First-principles data

cubic Hf2 Re1 Zn1 in Fm-3m, cubic by PBEsol => a-axis lattice constant 6.512 Å, density 14.64 g/cc, avg. NN distance rNN 2.820 Å, minimum atomic pair distance r_min 2.820 Å
hexagonal Hf1 N2 W1 in P-6m2, hexagonal by PBE => density of states within about 0.4 eV of the Fermi energy 0.179 states/eV per atom
monoclinic ordered CoGe0.5Si0.5(001) surface in P21, monoclinic, 4.5 Å film by LAK (remark: doubtful: it includes the strain energy of another functional's geometry) => surface energy γ 1.71 J m⁻²
orthorhombic Se in Pbam, orthorhombic, substitutional iodine impurity, 3.12% I by r2SCAN+D3(BJ) (remark: doubtful) => density of states within about 0.4 eV of the Fermi energy 0.409 states/eV per atom
rhombohedral Co3 Pd1 Si4 in R3, rhombohedral, gallium substituting for silicon (next to 6 Co, 1 Pd and 6 Si), 6.25% Ga by LDA => density of states within about 0.4 eV of the Fermi energy 0.324 states/eV per atom
rhombohedral Ni1 Sb2 Sn1 in R3m, rhombohedral by SevenNet-0 (machine-learned potential) => ΔHf 0.07 eV per atom
monoclinic InGaO3(100) surface in C2/m, monoclinic, 12.9 Å film by HSE06@PBE => ionization potential 7.97 eV
Ge2Sb2Te5 in Cm by r2SCAN+rVV10 => calculated HOMO-LUMO energy gap ΔEHL 0.000 eV
rhombohedral Co1 Ni1 Si4 in R-3m, rhombohedral, neutral cobalt on the silicon site (10-fold site), 24-atom cell, from the pure elements by rev-vdW-DF2 (remark: doubtful: it includes the strain energy of another functional's geometry) => ΔEf 1.09 eV
alpha-quartz SiO2 in P3221, trigonal, nitrogen substituting for oxygen, 1 in 18 by PBEsol => net μ_spin per cell 1 Bohr magnetons, largest on-site spin moment 0.512 Bohr magnetons
orthorhombic ordered In0.5Al0.25Ga0.25As0.75Sb0.25 in Pmm2, orthorhombic by PET-MAD-S 1.6 (machine-learned potential) => bulk modulus K 57 GPa
Y2Ni2BiSb in R3m by BLYP => direction-averaged hole mass mh (harmonic mean) 0.215 m_0
Ru2GaP in P21, (100) surface, 14.1 Å film by PBEsol => surface energy γ 2.28 J m⁻²
rhombohedral C3 Mo2 Ti2 in R3m, rhombohedral, neutral molybdenum on the titanium site (site 2 of 2), 28-atom cell, from the pure elements by LAK (remark: doubtful: it includes the strain energy of another functional's geometry) => ΔEf 0.86 eV
CdPbO2 in P21/m, (010) surface, 4.0 Å film by PBEsol => ionization potential 5.09 eV
rhombohedral Sb2 Te3 in R-3m, rhombohedral, two-dimensional (2D) nanosheet, 3 layers by HSE06 => calculated Eg^dir 0.481 eV